{"compound": "tetragonal PbSiGe6", "space_group": "I-4, tetragonal", "system": "-0.75% isotropic strain within the (110) plane", "method": "DFT-PBEsol", "density of states within about 0.2 eV of the Fermi energy [states/eV per atom]": 0.032, "strain energy per atom [meV atom⁻¹]": 1.199, "avg. in-plane stress (+ = tension) [GPa]": -1.032}
{"compound": "orthorhombic C2HgN2O2", "space_group": "Cmce, orthorhombic", "method": "vdW-DF-cx", "formation energy from the elements [eV atom⁻¹]": 0.37, "lab value": "formation enthalpy 268 kJ/mol, or 0.397 eV/atom (298 K, mercury fulminate)"}
{"compound": "cubic RhCo7", "space_group": "Fm-3m, cubic", "system": "+4.5% biaxial strain in (001), no Poisson relaxation", "method": "DFT (r2SCAN)", "density of states within about 0.2 eV of the Fermi energy [states/eV per atom]": 0.707, "near-EF spin polarization [%]": -59.54, "maximum spin magnetic moment on a single atom [μB]": 2.058}
{"compound": "Mg3Sc2Co2", "space_group": "C2/m", "system": "-2.4% uniaxial strain along [001]", "method": "DFT (r2SCAN)", "calculated electronic band gap [eV]": 0.00}
{"compound": "hexagonal TiWMo2Co12", "space_group": "P-6m2, hexagonal", "method": "PET-OMat-S (machine-learned potential)", "G_VRH [GPa]": 120.8, "aggregate Young's modulus Y (VRH) [GPa]": 306.7, "C11 [GPa]": 398.9, "C12 [GPa]": 157.7, "C13 [GPa]": 115.1, "C33 [GPa]": 423.4}
{"compound": "orthorhombic CoNiAl3", "space_group": "Imm2, orthorhombic", "system": "+1% biaxial strain in (100), no Poisson relaxation", "method": "DFT (LDA)", "density of states within about 0.2 eV of the Fermi energy [states/eV per atom]": 0.637}
{"compound": "anti-K2NiF4-type Ca4Bi2O", "system": "+4.5% biaxial strain in (100), no Poisson relaxation", "method": "PET-OMat-S (machine-learned potential)", "strain energy per atom [meV atom⁻¹]": 31.71, "avg. in-plane stress (+ = tension) [GPa]": 3.756}
{"compound": "orthorhombic ordered Cd0.5Hg0.5Se", "space_group": "Imma, orthorhombic", "method": "r²SCAN+SOC", "density of states within about 0.4 eV of the Fermi energy [states/eV per atom]": 0.203}
{"compound": "tetragonal SrAu2Ga2", "space_group": "P4/nmm, tetragonal", "system": "under 4 GPa pressure", "method": "DFT (LDA)", "mean atomic volume [Å3/atom]": 19.6}
{"compound": "orthorhombic La2AlSi2", "space_group": "Immm, orthorhombic", "method": "DFT (r2SCAN)", "ρ_calc [g/cm³]": 5.080, "⟨dNN⟩ [Å]": 2.782, "a-axis lattice constant [Å]": 4.259, "unit-cell parameter b [Å]": 5.810, "lattice constant c [Å]": 9.535, "average distance from the La site to its 15 nearest neighbors [Å]": 3.461}
{"compound": "LaLuO3", "space_group": "R-3c", "method": "DFT-PBEsol", "remark": "without LO-TO splitting", "top zone-centre optical mode [cm^-1]": 654}
{"compound": "trigonal RbNiO6I", "space_group": "P312, trigonal", "system": "under 4.5 GPa pressure", "method": "DFT (LDA)", "directional harmonic mean hole mass ⟨1/mh*⟩⁻¹ [m_e]": 3.420}
{"compound": "monoclinic MnSn", "space_group": "C2/m, monoclinic", "method": "MACE-MPA-0 (machine-learned potential)", "G_VRH [GPa]": 44.66, "aggregate Young's modulus Y (VRH) [GPa]": 108.4, "νH": 0.214, "longitudinal sound velocity vl (polycrystalline) [km/s]": 3.985, "transverse elastic wave velocity in the polycrystal [km/s]": 2.405, "Debye temperature from elastic constants [K]": 298.4}
{"compound": "monoclinic Mg2SnZnSe4", "space_group": "C2/m, monoclinic", "method": "MS1", "remark": "doubtful: the gap is so narrow that the bands may be crossed or inverted", "calculated electronic band gap [eV]": 0.14}
{"compound": "MoSn4S10", "space_group": "P-3m1", "method": "hybrid DFT (HSE06)", "density of states within about 0.4 eV of the Fermi energy [states/eV per atom]": 0.098}
{"compound": "MgAg2F8", "space_group": "I422", "method": "TM", "formation energy from the elements [eV atom⁻¹]": -1.74}